Simulation summary

Formula, Space group, Case, Theory, Remark, Surface energy [J/m²]
(210) spinel CoRh2S4 surface, -, -, r2SCAN+rVV10, may be polar, 1.38
paracelsian (BaAl2Si2O8), -, (011) surface plane, r2SCAN meta-GGA, -, 1.17
NaZnMoO4(OH), "Pnma, no. 62", (110) surface plane, r2SCAN+rVV10, -, 0.64
(201) KMg2SbP surface, "P4/nmm, no. 129", -, r2SCAN+rVV10, perhaps lowered by a distortion, 0.47
(100) ZnSiAs2 surface, "P-42c, no. 112", -, r2SCAN+rVV10, -, 1.05
(41-50) RaPbF6 surface, "R-3, no. 148", -, r2SCAN meta-GGA, -, 0.31
(010) CsLaCuTe3 surface, "Cmcm, no. 63", -, r2SCAN+rVV10, -, 0.29
(001) LiGa2SbTe2 surface, "I-4m2, no. 119", -, r2SCAN+rVV10, may be polar, 0.71
(20-1) WO3 surface, "P2/c, no. 13", -, r2SCAN meta-GGA, perhaps lowered by a distortion, 0.50
(001) Sn5P12S5 surface, "Pm, no. 6", -, r2SCAN+rVV10, -, 0.20
(011) Ni2Pt surface, "Immm, no. 71", -, r2SCAN meta-GGA, -, 2.04
(001) Cs3TaSb8 surface, "C2, no. 5", -, r2SCAN+rVV10, -, 0.20